Simulation summary

Formula & Symmetry & Method & Result \\
\hline
Mg$_5$TiIn$_2$ & Amm2 & DFT (r2SCAN) & average Bader charge of Mg 1.24 e; average Bader charge of Ti -0.10 e; average Bader charge of In -3.05 e \\
BaPtZn2Ge & I4mm & DFT (r2SCAN) & average Bader charge of Ba 1.29 e; average Bader charge of Pt -1.19 e; average Bader charge of Zn 0.24 e; average Bader charge of Ge -0.59 e \\
Mg(H$_2$PO$_4$)$_2$·4H$_2$O & P$\bar{1}$ & r2SCAN+rVV10 & average Bader charge of Mg 1.79 e; average Bader charge of H 0.65 e; average Bader charge of P 3.88 e; average Bader charge of O -1.44 e \\
KGe$_5$Br$_{11}$ & C2/m & r2SCAN+rVV10 & average Bader charge of K 0.88 e; average Bader charge of Ge 1.01 e; average Bader charge of Br -0.54 e \\
LaCu$_3$Se$_3$ & P$\bar{3}$1m & DFT (r2SCAN) & average Bader charge of La 1.72 e; average Bader charge of Cu 0.37 e; average Bader charge of Se -0.95 e \\
Cr5Te2Se6 & C2/m & DFT (r2SCAN) & average Bader charge of Cr 1.17 e; average Bader charge of Te -0.54 e; average Bader charge of Se -0.80 e \\
Ca3Rh2Ge2 & Pbcm & DFT (r2SCAN) & average Bader charge of Ca 1.35 e; average Bader charge of Rh -1.18 e; average Bader charge of Ge -0.84 e \\
InZrF$_5$ & C2/c & DFT (r2SCAN) & average Bader charge of In 0.96 e; average Bader charge of Zr 2.88 e; average Bader charge of F -0.77 e \\
Ta$_2$CoRh & P4/mmm & DFT (r2SCAN) & average Bader charge of Ta 0.96 e; average Bader charge of Co -0.82 e; average Bader charge of Rh -1.10 e \\
Mg4IrBi & C2/c & DFT (r2SCAN) & average Bader charge of Mg 1.47 e; average Bader charge of Ir -3.59 e; average Bader charge of Bi -2.30 e \\
Sc$_2$Zr$_2$Zn & I4/mmm & DFT (r2SCAN) & average Bader charge of Sc 1.23 e; average Bader charge of Zr -0.47 e; average Bader charge of Zn -1.50 e \\
BaIr(PO$_4$)$_2$ & C2/m & DFT (r2SCAN) & average Bader charge of Ba 1.72 e; average Bader charge of Ir 1.97 e; average Bader charge of P 3.86 e; average Bader charge of O -1.43 e \\
Nb2CuIn & P4/mmm & DFT (r2SCAN) & average Bader charge of Nb 0.49 e; average Bader charge of Cu -0.61 e; average Bader charge of In -0.36 e \\
FeNi$_4$Al & C2/m & DFT (r2SCAN) & average Bader charge of Fe 0.44 e; average Bader charge of Ni -0.60 e; average Bader charge of Al 1.94 e \\
Mg$_2$Ni$_6$C & P4/mmm & DFT (r2SCAN) & average Bader charge of Mg 1.59 e; average Bader charge of Ni -0.35 e; average Bader charge of C -1.06 e \\
LaZn$_3$Sb$_3$ & P6$_3$/mmc & r2SCAN+rVV10 & average Bader charge of La 1.56 e; average Bader charge of Zn 0.36 e; average Bader charge of Sb -0.88 e \\
LaPdPt$_2$ & P4/mmm & DFT (r2SCAN) & average Bader charge of La 1.55 e; average Bader charge of Pd -0.27 e; average Bader charge of Pt -0.64 e \\
Mn$_2$(SO$_3$)(OH)$_2$ & Pnma & r2SCAN+U & average Bader charge of Mn 1.58 e; average Bader charge of H 0.56 e; average Bader charge of S 2.61 e; average Bader charge of O -1.38 e \\
PtGe$_2$Te$_2$S$_2$ & C2/m & r2SCAN+rVV10 & average Bader charge of Pt -0.57 e; average Bader charge of Ge 0.83 e; average Bader charge of Te 0.22 e; average Bader charge of S -0.77 e \\
CoZrSbO$_6$ & P4$_2$nm & r2SCAN+U & average Bader charge of Co 1.81 e; average Bader charge of Zr 2.73 e; average Bader charge of Sb 3.09 e; average Bader charge of O -1.27 e \\
YSc$_2$Rh$_3$ & P4/mmm & DFT (r2SCAN) & average Bader charge of Y 1.58 e; average Bader charge of Sc 1.58 e; average Bader charge of Rh -1.58 e \\
CaLa$_2$Rh$_9$ & R$\bar{3}$m & DFT (r2SCAN) & average Bader charge of Ca 1.42 e; average Bader charge of La 1.42 e; average Bader charge of Rh -0.47 e \\
BiSbSe$_3$ & Pnma & r2SCAN+rVV10 & average Bader charge of Bi 1.13 e; average Bader charge of Sb 1.01 e; average Bader charge of Se -0.72 e \\
Ti$_2$NiIr$_2$AgAl$_2$ & P$\bar{4}$m2 & DFT (r2SCAN) & average Bader charge of Ti 1.51 e; average Bader charge of Ni -0.61 e; average Bader charge of Ir -2.69 e; average Bader charge of Ag -0.74 e; average Bader charge of Al 1.86 e \\